Simulation summary

Eu₄LaO₅ in I4/mmm, #139 by r²SCAN → elongation of the crystal's equilibrium form 1, equilibrium morphology flatness 1, weighted surface energy of the Wulff shape 0.715 J m⁻², E_form (5 nm NP) -2.928 eV atom⁻¹, sphericity (Wulff construction) 0.84